DFT results

DFT (PBEsol) gives tetragonal VPd6In [P4/mmm] a theoretical E_gap of 0.00 eV. hybrid DFT (HSE06) gives hexagonal Ba2MgCl6 [P-62m] (remark: without LO-TO splitting) a highest-frequency Γ mode without LO–TO splitting of 253 cm-1. DFT (r2SCAN) gives rhombohedral Mg2Zn3S2Se3 [R3m] a hole effective mass (harmonic mean over directions) of 0.461 mₑ. r2SCAN+rVV10 predicts that trigonal Mo2SSe2Te [P3m1] has a lowest zone-center optical phonon frequency (negative if imaginary) of 22.61 cm-1. GFN1-xTB (tight binding) gives Sn2Ge5Si [P3m1] (+3% uniaxial strain along [0001]) a V/N of 26.2 Å³/atom. HSE06+D3 gives rhombohedral HfS2 [R-3m] (pressure: 1.5 GPa) an a-axis lattice constant of 3.596 angstrom, a c-axis length of 17.64 angstrom, a density of 6.120 g/cm3, a ⟨d_NN⟩ of 2.524 angstrom, a d_min(Hf–first shell) of 2.524 angstrom and a maximum distance from Hf to its first-shell neighbors of 2.524 angstrom. As measured, HfS2 (hexagonal, P-3m1) at ambient pressure has a density of 6.03 g/cm³ (theoretical density). LAK gives rhombohedral AlB3N3Sb [R3m] a theoretical E_gap of 0.00 eV. SevenNet-0 (machine-learned potential) predicts that TaIrNi [Imm2] (remark: doubtful: it relaxed to a cell whose proportions differ from the given one's by over 8%) has a V/N of 14.3 Å³/atom. r2SCAN+D3(BJ) gives monoclinic PS2 [C2] a V/N of 23.0 Å³/atom. DFT-LDA gives NaYIn2Br6 [R3] (+1.8% shear strain between [0001] and [11-20]) a total energy per atom referenced to zero strain of 0.195 meV atom⁻¹ and a shear component of the stress tensor of 0.113 GPa. LAK gives orthorhombic SnSiO4 [C2221] (remark: doubtful) a hole effective mass (harmonic mean over directions) of 3.975 mₑ. RPA@r2SCAN gives Na2BaSnO4 [I-42m] a formation energy from the elements of -2.14 eV atom⁻¹.